Computed values

Task: estimate the DFT-r2SCAN result for Zr3Si2(221) (P4/mbm, #127).
Answer: surface energy 2.09 J/m²

Task: estimate the DFT-r2SCAN result for HfAlCN(01-12) (P3m1, #156).
Answer: surface energy 1.89 J/m²

Q: What does r²SCAN+rVV10 give for Lu3Ga5O12 garnet(100) (remark: may be polar)?
A: The surface energy is 1.97 J/m².

Q: What does DFT-r2SCAN give for the (121) surface of CuPt3BS5 (P2221) (remark: may be polar)?
A: The surface energy is 0.88 J/m².

Task: estimate the r²SCAN+rVV10 result for HgW2Se4(0001) (P-3m1, #164).
Answer: surface energy 0.20 J/m²

Q: What does DFT-PBEsol give for SrGa4ThN6(130) (Cm, #8) (remark: may be polar)?
A: The surface energy is 1.38 J/m².

Task: estimate the DFT-r2SCAN result for VCr3Si(01-15) (R3m, #160) (remark: may be polar).
Answer: surface energy 2.63 J/m²

Task: estimate the DFT-r2SCAN result for CaIn4Te3(001) (I4/mcm, #140).
Answer: surface energy 0.24 J/m²

Task: estimate the DFT-r2SCAN result for CuAl2-type Mo2B(310).
Answer: surface energy 3.34 J/m²

Q: What does DFT-r2SCAN give for Rb4SnO4(100) (P2_1/c, #14)?
A: The surface energy is 0.24 J/m².

Q: What does DFT-r2SCAN give for Mg2SnGeSb4(101) (I-4, #82)?
A: The surface energy is 0.52 J/m².

Q: What does DFT-r2SCAN give for LiCuAl4(100) (P4/mmm, #123)?
A: The surface energy is 1.07 J/m².

Task: estimate the r²SCAN+rVV10 result for W5Mo(11-20) (P-3m1, #164).
Answer: surface energy 3.84 J/m²

Q: What does DFT-r2SCAN give for Hf2IrAl3(110) (Ama2, #40)?
A: The surface energy is 2.18 J/m².

Q: What does DFT-r2SCAN give for AgMgGaSe3(31-1) (Cm, #8)?
A: The surface energy is 0.42 J/m².

Q: What does r²SCAN+rVV10 give for Cu2CdSnTe3S(021) (Cm, #8) (remark: may be polar)?
A: The surface energy is 0.48 J/m².